HSE06 on r²SCAN geometries run on InGaZnO4 (amorphous), O atom (bonded to 1 Ga and 3 Zn; 3.24 Å from the defect) at an O vacancy holding two H (charge +2; as one H on metal and a hydroxyl; the missing O was bonded to 3 In and 1 Zn; nearest metals In at 2.0 Å, In at 2.3 Å, In at 2.4 Å, Zn at 2.4 Å and Zn at 3.0 Å) (remark: such values missed their lab check; a learned potential made the glass) finished: electric quadrupole coupling constant C_Q of the O-17 nucleus = -2.44 MHz